1. Sc2Mn3Si5 in Ibam: r2SCAN meta-GGA scandium site moment -0.07 Bohr magnetons